| Formula | Symmetry | Case | Theory | Remark | Result |
|---|---|---|---|---|---|
| TiSi | Pnma, orthorhombic | Au solute, rich limits set by the pure elements or spontaneous vacancies, ignoring other compounds | optB86b-vdW on r²SCAN geometries | the same calculation in r2SCAN missed its lab check | equilibrium activation energy of diffusion by Ti vacancies, from its most stable site (Ti-rich) 9.25 eV; equilibrium activation energy of diffusion by Si vacancies, from its most stable site (Ti-rich) 4.08 eV; equilibrium activation energy of diffusion by Ti vacancies, from its most stable site (Si-rich) 4.61 eV; equilibrium activation energy of diffusion by Si vacancies, from its most stable site (Si-rich) 5.62 eV |
| Ti2N | P42/mnm | dissolved Zn, rich limits set by the pure elements or spontaneous vacancies, ignoring other compounds | r2SCAN | this method missed its lab check | equilibrium activation energy of diffusion by Ti vacancies, from its most stable site (Ti-rich) 6.03 eV; equilibrium activation energy of diffusion by Ti vacancies, from its most stable site (N-rich) 3.62 eV |
| TiB2 | P6/mmm, hexagonal | V solute, rich limits set by the pure elements or spontaneous vacancies, ignoring other compounds | RPBE on r²SCAN geometries | the same calculation in r2SCAN missed its lab check; may not be converged with the cell's size; this route is in doubt | equilibrium activation energy of diffusion by Ti vacancies, from its most stable site (Ti-rich) 10.55 eV; equilibrium activation energy of diffusion by Ti vacancies, from its most stable site (B-rich) 7.45 eV |
| TiN | Fm-3m, cubic | Be solute, rich limits set by the pure elements or spontaneous vacancies, ignoring other compounds | optB86b-vdW on r²SCAN geometries | the same calculation in r2SCAN missed its lab check | equilibrium activation energy of diffusion by Ti vacancies, from its most stable site (Ti-rich) 5.47 eV; equilibrium activation energy of diffusion by N vacancies, from its most stable site (Ti-rich) 2.64 eV; equilibrium activation energy of diffusion by Ti vacancies, from its most stable site (N-rich) 2.96 eV; equilibrium activation energy of diffusion by N vacancies, from its most stable site (N-rich) 10.19 eV |